Calculated properties

We ran DFT-r2SCAN on monoclinic Fe3Ge4 [C2/m] and found that its d ln μ/d ln V of the magnetic moment μ is 1.19 and its incompressibility K is 106 GPa.

We ran DFT-r2SCAN on tetragonal Pd9NiTi2 [P4/mmm] and found that its d ln μ/d ln V of the magnetic moment μ is 0.79 and its incompressibility K is 185 GPa.

We ran DFT-r2SCAN on cubic ReHoBa2O6 [Fm-3m] (remark: 4f moments left out) and found that its d ln μ/d ln V of the magnetic moment μ is 0.38 and its incompressibility K is 158 GPa.

We ran DFT-r2SCAN on orthorhombic GaCu4Mn [Cmmm] and found that its d ln μ/d ln V of the magnetic moment μ is 0.42 and its incompressibility K is 139 GPa.

When Cr3Ni3Rh2 [Immm] is calculated with DFT-r2SCAN, the d ln μ/d ln V of the magnetic moment μ is 1.46 and the incompressibility K is 180 GPa.

We ran r2SCAN+rVV10 on tetragonal SrBaSb [P4/nmm] and found that its d ln μ/d ln V of the magnetic moment μ is 0.08 and its incompressibility K is 28.7 GPa.

When tetragonal Zn8Cr [I4/mmm] is calculated with DFT-r2SCAN, the d ln μ/d ln V of the magnetic moment μ is 0.52 and the incompressibility K is 95.0 GPa.

We ran DFT-r2SCAN on tetragonal RuMn2Ti3 [P4/mmm] and found that its d ln μ/d ln V of the magnetic moment μ is 5.50 and its incompressibility K is 103 GPa.

We ran DFT-r2SCAN on LaMnFeC2 [I-4m2] and found that its d ln μ/d ln V of the magnetic moment μ is 0.85 and its incompressibility K is 161 GPa.

We ran DFT-r2SCAN on CePdSn [P-62m] and found that its d ln μ/d ln V of the magnetic moment μ is 0.20 and its incompressibility K is 88.4 GPa.

When FePdAs [P21/m] is calculated with DFT-r2SCAN, the d ln μ/d ln V of the magnetic moment μ is 1.01 and the incompressibility K is 126 GPa.

We ran DFT-r2SCAN on cubic GaRhRuV [F-43m] and found that its d ln μ/d ln V of the magnetic moment μ is 1.64 and its incompressibility K is 238 GPa.

We ran DFT-r2SCAN on hexagonal Al6Zn2Co [P-62m] and found that its d ln μ/d ln V of the magnetic moment μ is 0.30 and its incompressibility K is 94.6 GPa.

We ran DFT-r2SCAN on hexagonal Rh3Co3CaAs4 [P-6m2] and found that its d ln μ/d ln V of the magnetic moment μ is 1.85 and its incompressibility K is 159 GPa.

We ran DFT-r2SCAN on orthorhombic Co5LaSi3 [Cmcm] and found that its d ln μ/d ln V of the magnetic moment μ is 2.36 and its incompressibility K is 144 GPa.

We ran r2SCAN+rVV10 on trigonal Cr2Mn3Te8 [P-3m1] and found that its d ln μ/d ln V of the magnetic moment μ is 0.46 and its incompressibility K is 39.2 GPa.

We ran DFT-r2SCAN on hexagonal GaCo3Nb2 [P6_3/mmc] and found that its d ln μ/d ln V of the magnetic moment μ is 0.93 and its incompressibility K is 187 GPa.

When BiMgNi2O6 [R3] is calculated with r2SCAN+U, the d ln μ/d ln V of the magnetic moment μ is 0.54 and the incompressibility K is 161 GPa.

When Ba2AgF6 [Cmce] is calculated with DFT-r2SCAN, the d ln μ/d ln V of the magnetic moment μ is 0.08 and the incompressibility K is 59.6 GPa.

When hexagonal Bi2RhHo6 [P-62m] is calculated with r2SCAN+rVV10 (remark: 4f moments left out), the d ln μ/d ln V of the magnetic moment μ is 0.28 and the incompressibility K is 68.0 GPa.

When rhombohedral Y6AsO12 [R-3] is calculated with DFT-r2SCAN, the d ln μ/d ln V of the magnetic moment μ is 0.18 and the incompressibility K is 161 GPa.

We ran r2SCAN+U on rhombohedral NiMnP2O8 [R3] and found that its d ln μ/d ln V of the magnetic moment μ is 0.32 and its incompressibility K is 133 GPa.

We ran DFT-r2SCAN on monoclinic BiCoZr2 [P2_1/m] and found that its d ln μ/d ln V of the magnetic moment μ is 2.42 and its incompressibility K is 103 GPa.

When TaNb2Se4 [C2/m] is calculated with DFT-r2SCAN, the d ln μ/d ln V of the magnetic moment μ is 4.32 and the incompressibility K is 92.8 GPa.